DFT results

According to LDA, a bilayer of MoSSe (Se-Mo-S from the bottom) on WSe2 sliding from AbA BcB to AbA CaC stacking (site order bottom to top, uppercase = anion, coherently strained layers) (remark: not checked against measurements) has an in-plane lattice constant of 3.216 Å, a change in electrostatic potential difference across the slab (vacuum above minus vacuum below) of 117.3 mV, a switchable vertical polarization in 2D (half the absolute difference in areal dipole density between the two states) of 0.519 pC/m, a sliding barrier (out of AbA BcB stacking) of 18.40 meV per unit cell, a sliding barrier per area (out of AbA BcB stacking) of 2.054 meV/Å² and an energy barrier along the sliding pathway from the AbA CaC-stacked structure of 17.85 meV per unit cell.
According to ωB97M-V//ωB97X-D3(BJ), the gas-phase dissociation BF3(NCMe)⁻ → BF2(NCMe)⁻ + F (NCMe: acetonitrile) (remark: not checked against measurements) has a fragmentation energy at 0 K of 5.45 eV.
According to DD-PBE0, Cl on O's site in amorphous InGaZnO4 (cooled at 270 K/ps) (at an O site originally bonded to Ga at 1.82 Å, In at 2.14 Å, In at 2.32 Å) (remark: a learned potential made the glass; not checked against measurements; one site in one model; includes a lasting rearrangement of the glass) has an E<sub>CBM</sub> - E(+/-) of -0.08 eV.
According to LDA on r2SCAN+rVV10 geometries, a tetragonal BaTiO<sub>3</sub>(001) film (space group P4mm) between two short-circuited RuO<sub>2</sub>-terminated SrRuO<sub>3</sub>(001) electrodes (17 cation planes thick, ending in BaO, cubic perovskite SrRuO3 strained to fit the film, abrupt single-domain model, with Sr in place of all the outermost cations at its top interface, polarized away from the top interface) (remark: not checked against measurements; sensitive to spin; a band edge may be pinned at the Fermi level; sensitive to spin in the reference capacitor) has a top-interface n-type SBH change from its stoichiometric value of 0.06 eV.
At the HSE06-D3(BJ)//r2SCAN+rVV10 level, the reaction SbH3(g) → SbH2* + H* (dissociative adsorption) at the two atoms of one dimer (bare Ge and bare Ge) on bare Si(001)-2×1 surface (2.36 nm² supercell) (remark: r2SCAN+rVV10 missed its lab check on barriers; a barrierless path may exist) shows a ΔE‡ (from the adsorbed state) of 0.74 eV, a TS energy vs. separated reactants of -0.40 eV and a reverse activation barrier E<sub>a</sub>(rev) of 1.81 eV.
According to HSE06 on r2SCAN+rVV10 geometries, layered hexagonal (held flat) ZnO with Be on 25% of the cation sites (stress-free, one quasi-random Zn36Be12O48 cell) (remark: not checked against measurements) has an energy relative to the wurtzite phase of 179.4 meV per formula unit.
At the ωB97X-D3(BJ) level, the gas-phase reaction Hf(CH3O)(MeCp)2(CH3) + C6H5OH → Hf(OC6H5)(CH3O)(MeCp)2 + CH4 (second reactant: a molecular model of a phenolic hydroxyl; surface modeled: an oxidised carbon mask, or a resist) shows a bond length r(Hf–C) (reactant 1, reacting bond) of 2.27 Å, a MBO(Hf–C) for the reacting bond in the first reactant of 1.07, a first reactant's Hirshfeld charge on hafnium of 0.56 e, a length of the hydrogen–oxygen bond that reacts in the second reactant of 0.96 Å and a Mayer bond order (MBO) of the reactive H–O bond in the second reactant of 0.96.
According to B2GP-PLYP-D3(BJ)//ωB97X-D3(BJ), the gas-phase ion-pair formation e⁻ + Rh(allyl)(CO)2 → Rh(allyl)(CO)⁻ + CO⁺ + e⁻ (remark: not checked against measurements) has a thermodynamic threshold energy at 0 K of 15.11 eV.